Computed values

rev-vdW-DF2 predicts that Se4SnTi (Imm2) has an enthalpy of formation of -0.67 eV atom⁻¹.
MACE-MPA-0 (machine-learned potential) predicts that As2CoLaNi (P4/nmm) (remark: without LO-TO splitting) has a highest optical phonon frequency at Γ of 250 1/cm.
mBEEF gives Hg2S5Zn3 (R3m) (remark: doubtful: it includes the strain energy of another functional's geometry) an enthalpy of formation of -0.56 eV atom⁻¹.
PBEsol gives K2SSb2Se3 (P1) (at a pressure of 2 GPa) a hole effective mass mh* harmonically averaged over directions of 0.479 m_0.